Calculated properties

With PET-OMAD-S (machine-learned potential), we obtain for a neutral Sn vacancy in Zr6Sn2O (P4/mnc) (36-atom cell, from the pure elements) (remark: doubtful: it relaxed to a cell whose proportions differ from the given one's by over 8%) a ΔE_f of 4.15 eV. Calculations on Ta substituting for Zr in ZrPd5As (P4/mmm) (1 in 4) with DFT (PBEsol) yield a substitution energy E_sub of 1.70 eV.